{"compound": "bare Mo(110)", "system": "MoCl5 adsorbed on a full inhibitor layer of ethanethiol (bound by EtSH → C2H5S* + ½ H2; 5.9 per nm²), 1.54 nm² cell", "method": "transition-state theory on optB88-vdW//r²SCAN+rVV10", "remark": "not checked against measurements; each molecule is taken to wait as the bound ion; the adsorbed precursor is ionized, so this holds only at about one per cell; with estimated vibrations", "Arrhenius parameter Ea of molecular desorption at 400 °C [eV]": 2.21, "log10 k_des (k_des in s⁻¹) for desorption of the intact molecule at 250 °C": -4.5, "log10 k_des (k_des in s⁻¹) for desorption of the intact molecule at 400 °C": 0.3, "log10 k_des (k_des in s⁻¹) for desorption of the intact molecule at 550 °C": 3.3}
{"compound": "bare W(110) surface", "system": "MoCl5 adsorbed on a full inhibitor layer of isopropanol (bound by iPrOH → C3H7O* + ½ H2; 4.0 per nm²), 1.48 nm² cell", "method": "transition-state theory on optB88-vdW//r²SCAN+rVV10", "remark": "not checked against measurements; the inhibitors move aside, over an unknown barrier; with estimated vibrations", "Arrhenius parameter Ea of molecular desorption at 400 °C [eV]": 4.09, "log10 k_des (k_des in s⁻¹) for desorption of the intact molecule at 250 °C": -20.7, "log10 k_des (k_des in s⁻¹) for desorption of the intact molecule at 400 °C": -11.9, "log10 k_des (k_des in s⁻¹) for desorption of the intact molecule at 550 °C": -6.4}
{"compound": "non-crystalline Al₂O₃ with 7.2 surface OH groups per square nanometer", "system": "tetrakis(dimethylamido)molybdenum adsorbed, 1.11 nm² cell", "method": "transition-state theory on HSE06-D3(BJ)//r²SCAN+rVV10", "remark": "not checked against measurements; a lower, reacted state exists; a structure isn't fully relaxed; one patch of a glass that a learned potential made; the slab has a lower form", "Arrhenius parameter Ea of molecular desorption at 250 °C [eV]": 1.24, "log10 k_des (k_des in s⁻¹) for desorption of the intact molecule at 150 °C": 7.1, "log10 k_des (k_des in s⁻¹) for desorption of the intact molecule at 250 °C": 9.9, "log10 k_des (k_des in s⁻¹) for desorption of the intact molecule at 350 °C": 11.8}
{"compound": "methyl-terminated amorphous SiO₂ with residual OH (2.8 Si-CH₃ and 1.4 OH per nm²), a model of SiOCH", "system": "NH3 adsorbed on a full inhibitor layer of bis(dimethylamino)dimethylsilane (bound by SiMe2(NMe2)2 + H* → SiC4H12N* + C2H7N; 0.7 per nm²), 1.45 nm² cell", "method": "transition-state theory on r²SCAN+rVV10", "remark": "this method missed its lab check on layers' densities and losses; one patch of a glass that a learned potential made; the slab may have a lower form", "Arrhenius parameter Ea of molecular desorption at 250 °C [eV]": 0.25, "log10 of the pre-exponential for desorption of the adsorbed molecule without reaction, in s⁻¹, at 250 °C": 14.1, "log10 k_des (k_des in s⁻¹) for desorption of the intact molecule at 150 °C": 11.1, "log10 k_des (k_des in s⁻¹) for desorption of the intact molecule at 250 °C": 11.6, "log10 k_des (k_des in s⁻¹) for desorption of the intact molecule at 350 °C": 12.0, "log10 k_des (k_des in s⁻¹) for desorption of the intact molecule at 450 °C": 12.3}
{"compound": "TiN (100), bare", "system": "bis(cyclopentadienyl)ruthenium adsorbed on a full inhibitor layer of butylphosphonic acid (bound by BuPO3H2 → PC4H10O3* + ½ H2; 5.6 per nm²), less one molecule per cell,, 1.78 nm² cell", "method": "transition-state theory on optB88-vdW//r²SCAN+rVV10", "remark": "not checked against measurements; with estimated vibrations", "Arrhenius parameter Ea of molecular desorption at 250 °C [eV]": 0.72, "log10 k_des (k_des in s⁻¹) for desorption of the intact molecule at 150 °C": 7.7, "log10 k_des (k_des in s⁻¹) for desorption of the intact molecule at 250 °C": 9.3, "log10 k_des (k_des in s⁻¹) for desorption of the intact molecule at 350 °C": 10.4}
{"compound": "amorphous Si₃N₄ film surface with NH₂ and NH site densities of 4.3 and 4.3 nm⁻², respectively", "system": "C6H6 adsorbed, 1.16 nm² cell", "method": "transition-state theory on optB88-vdW//r²SCAN+rVV10", "remark": "not checked against measurements; one patch of a glass that a learned potential made; the slab has a lower form", "Arrhenius parameter Ea of molecular desorption at 250 °C [eV]": 0.49, "log10 k_des (k_des in s⁻¹) for desorption of the intact molecule at 150 °C": 9.1, "log10 k_des (k_des in s⁻¹) for desorption of the intact molecule at 250 °C": 10.2, "log10 k_des (k_des in s⁻¹) for desorption of the intact molecule at 350 °C": 11.0, "log10 k_des (k_des in s⁻¹) for desorption of the intact molecule at 450 °C": 11.5}
{"compound": "(2×2)-O/Ru(0001) with 1/4 ML of O at hcp sites", "system": "bis(ethylcyclopentadienyl)ruthenium adsorbed, 1.01 nm² cell", "method": "transition-state theory on rev-vdW-DF2//r²SCAN+rVV10", "remark": "not checked against measurements; crowded by its periodic images", "Arrhenius parameter Ea of molecular desorption at 250 °C [eV]": 1.13, "log10 k_des (k_des in s⁻¹) for desorption of the intact molecule at 150 °C": 4.4, "log10 k_des (k_des in s⁻¹) for desorption of the intact molecule at 250 °C": 7.0, "log10 k_des (k_des in s⁻¹) for desorption of the intact molecule at 350 °C": 8.7, "log10 k_des (k_des in s⁻¹) for desorption of the intact molecule at 450 °C": 9.9}
{"compound": "non-crystalline HfO₂ with 6.7 surface OH groups per square nanometer", "system": "butyltrihydroxysilane adsorbed, 1.19 nm² cell", "method": "transition-state theory on r²SCAN+rVV10", "remark": "not checked against measurements; one patch of a glass that a learned potential made", "Arrhenius parameter Ea of molecular desorption at 250 °C [eV]": 1.88, "log10 of the pre-exponential for desorption of the adsorbed molecule without reaction, in s⁻¹, at 250 °C": 20.5, "log10 k_des (k_des in s⁻¹) for desorption of the intact molecule at 150 °C": -1.9, "log10 k_des (k_des in s⁻¹) for desorption of the intact molecule at 250 °C": 2.4, "log10 k_des (k_des in s⁻¹) for desorption of the intact molecule at 350 °C": 5.3, "log10 k_des (k_des in s⁻¹) for desorption of the intact molecule at 450 °C": 7.4}